DFT results

Task: estimate the r²SCAN+rVV10 with HSE06 band edges result for the cubic MgSe2(100)/cubic NaBr(100) interface, lattice match 2.
Answer: valence band offset Ev(MgSe2) − Ev(NaBr) 1.30 eV and conduction band offset Ec(MgSe2) − Ec(NaBr) -1.37 eV

Q: What does r²SCAN+rVV10 give for rhombohedral Bi4Se3(0001) deposited on trigonal SiO2(10-10)?
A: The d_min (film–substrate) is 2.08 Å.

Q: What does r²SCAN+rVV10 give for face-centered cubic Pt(111) deposited on tetragonal CdSnAs2(110)?
A: The d_min (film–substrate) is 2.34 Å and the interface dipole is 1.33 eV.

Task: estimate the r²SCAN+rVV10 result for trigonal MgO2H2(0001) deposited on monoclinic Ga4GeO8(20-1).
Answer: work of separation W_sep 0.237 J/m2, d_min (film–substrate) 2.10 Å and interface dipole -1.39 eV

Q: What does r²SCAN+rVV10 give for C2/m Nb6C5(021) on Fm-3m Ir2P(100)?
A: The work of separation W_sep is 4.38 J/m2, the d_min (film–substrate) is 2.03 Å and the interfacial contact potential is -1.78 eV.

Task: estimate the r²SCAN+rVV10 result for CsCl-type PrMg(111) deposited on palmierite-type Sr3V2O8(0001) (remark: this method failed a lab check: work of separation).
Answer: work of separation W_sep 1.67 J/m2

Q: What does r²SCAN+rVV10 with HSE06 band edges give for P-3m1 Ge2Sb2Te5(0001) on Fdd2 Au2O3(010), fit 2?
A: The valence band offset Ev(Ge2Sb2Te5) − Ev(Au2O3) is 1.06 eV and the conduction band offset Ec(Ge2Sb2Te5) − Ec(Au2O3) is -1.10 eV.

Q: What does r²SCAN+rVV10 with HSE06 band edges give for a film of face-centered cubic Al(111) on tetragonal MgSiAs2(100), lattice match 4 (remark: this method failed a lab check: a barrier's change between two metals on one substrate)?
A: The n-SBH is 0.762 eV and the p-SBH is 0.995 eV.

Q: What does r²SCAN+rVV10 give for cubic Mg3P2(110) deposited on cubic HfO2(110)?
A: The work of separation W_sep is 1.55 J/m2, the d_min (film–substrate) is 1.94 Å and the interface dipole is 1.59 eV.

Task: estimate the r²SCAN+rVV10 result for hexagonal close-packed Os(0001) deposited on cubic MgAl2O4(111), lattice match 2.
Answer: d_min (film–substrate) 2.21 Å and interface dipole 4.71 eV

Task: estimate the r²SCAN+rVV10 result for tetragonal Nb5Ge3(110) deposited on cubic C(110).
Answer: d_min (film–substrate) 1.97 Å

Task: estimate the r²SCAN+rVV10 with HSE06 band edges result for Tl(0001)/ML MoTe2 (remark: this method failed a lab check: a barrier's change between two contacts, against spectra).
Answer: n-SBH 0.404 eV and p-SBH 0.972 eV

Q: What does r²SCAN+rVV10 with HSE06 band edges give for the rhombohedral Bi2Se3(0001)/thortveitite-type In2Si2O7(010) interface?
A: The valence band offset Ev(Bi2Se3) − Ev(In2Si2O7) is 1.15 eV and the conduction band offset Ec(Bi2Se3) − Ec(In2Si2O7) is -3.41 eV.

Task: estimate the r²SCAN+rVV10 result for hexagonal Co(0001) deposited on face-centered cubic Th(111).
Answer: work of separation W_sep 3.61 J/m2, d_min (film–substrate) 2.63 Å and interfacial contact potential 1.64 eV

Task: estimate the r²SCAN+rVV10 with HSE06 band edges result for the β-Li3Sb(110)/cubic CdTe(110) interface.
Answer: valence band offset Ev(Li3Sb) − Ev(CdTe) 1.06 eV and conduction band offset Ec(Li3Sb) − Ec(CdTe) 0.796 eV

Q: What does dielectric-dependent PBE0 give for amorphous Ta0.6La0.4O2.1 on 4H-SiC (remark: a learned potential made the glass)?
A: The calculated insulator band gap is 5.87 eV.

Task: estimate the r²SCAN+rVV10 with HSE06 band edges result for the cubic KCl(100)/cubic RbH(100) interface, lattice match 2.
Answer: valence band offset Ev(KCl) − Ev(RbH) -2.46 eV and conduction band offset Ec(KCl) − Ec(RbH) 0.234 eV

Task: estimate the DFT-r2SCAN result for the (20-21) surface of ZrNiAl (P-62m) (no spin).
Answer: γ_surf 2.1 J/m2

Q: What does r²SCAN+rVV10 give for trigonal TiTe2(0001) deposited on cubic KCl(100)?
A: The d_min (film–substrate) is 3.77 Å and the interface dipole is 0.360 eV.

Q: What does r²SCAN+rVV10 with HSE06 band edges give for the cubic Ge(100)/cubic ZnGa2O4(100) interface?
A: The valence band offset Ev(Ge) − Ev(ZnGa2O4) is 3.62 eV and the conduction band offset Ec(Ge) − Ec(ZnGa2O4) is -0.125 eV.

Q: What does r²SCAN+rVV10 with HSE06 band edges give for the trigonal Te(10-10)/t-ZrO2(001) interface?
A: The valence band offset Ev(Te) − Ev(ZrO2) is 3.67 eV and the conduction band offset Ec(Te) − Ec(ZrO2) is -1.62 eV.

Task: estimate the r²SCAN+rVV10 result for NiSi2(110)/ML WSe2.
Answer: unrelaxed work of adhesion 0.363 J/m2, interlayer distance 3.38 Å, work function Φ of the contact 4.94 eV and shift of the vacuum level caused by the 2D overlayer -0.232 eV

Task: estimate the r²SCAN+rVV10 with HSE06 band edges result for Pm-3m Ca3SnO(100) on P42/ncm AuBr(001).
Answer: valence band offset Ev(Ca3SnO) − Ev(AuBr) 0.833 eV and conduction band offset Ec(Ca3SnO) − Ec(AuBr) -1.43 eV

Q: What does DFT-r2SCAN give for a-ZrO2 covered by LaV (remark: a learned potential made the glass)?
A: The vacuum work function of the separated metal slab is 2.79 eV and the unrelaxed W_sep is 4.01 J/m2.

Q: What does r²SCAN+rVV10 give for bct In(110) deposited on hexagonal Hf5Si3(10-10), lattice match 2?
A: The work of separation W_sep is 2.69 J/m2, the d_min (film–substrate) is 2.68 Å and the interfacial contact potential is 0.236 eV.

Q: What does DFT-r2SCAN give for InP(100) with a HfSi2 overlayer?
A: The interface energy is 0.0893 J/m2.

Q: What does evGW0 from r²SCAN give for Ca6O8Ti (Fm-3m)?
A: The smallest direct gap from eigenvalue self-consistent GW0 is 6.59 eV.

Task: estimate the r²SCAN+rVV10 with HSE06 band edges result for Fm-3m Ag(110) on R3m Sb2TeSe2(0001) (remark: this method failed a lab check: a barrier's change between two metals on one substrate).
Answer: p-SBH 0.727 eV

Task: estimate the r²SCAN+rVV10 result for monoclinic As2Te3(001) deposited on tetragonal CuGaS2(110).
Answer: work of separation W_sep 0.263 J/m2, d_min (film–substrate) 2.44 Å and interface dipole -0.566 eV

Q: What does r²SCAN+rVV10 give for cubic FeS2(100) deposited on tetragonal Cu2CdSnS4(001)?
A: The work of separation W_sep is 0.928 J/m2, the d_min (film–substrate) is 2.26 Å and the interface dipole is 0.250 eV.

Task: estimate the DFT-r2SCAN result for MgO3Zr (R3c).
Answer: B0 161 GPa

Task: estimate the r²SCAN+rVV10 with HSE06 band edges result for the orthorhombic Sr2Si(001)/anosovite-type Ta3N5(001) interface.
Answer: valence band offset Ev(Sr2Si) − Ev(Ta3N5) 2.03 eV and conduction band offset Ec(Sr2Si) − Ec(Ta3N5) 0.584 eV